Calculated properties

V_Ga near the HfO2/GaN(0001) interface, 3.5 Å into the GaN from interface 1, the Ga face, (0001), of GaN against HfO2, at a site bonded to 4 N
functional: HSE06
remark: one site in one model; this method missed its lab check
one third of the trace of the 14N hyperfine tensor A, atom with the most spin, charge state -2: 37.0 MHz

Al on Si's site near the interface of Si3N4 on the polar faces of Al0.25Ga0.75N, 0.8 Å into the amorphous Si3N4 from interface 2, the N face, (000-1), of Al0.25Ga0.75N against Si3N4, at a site bonded to 4 N
functional: HSE06
remark: one site in one model; this method missed its lab check
one third of the trace of the 14N hyperfine tensor A, atom with the most spin, charge state 0: 34.5 MHz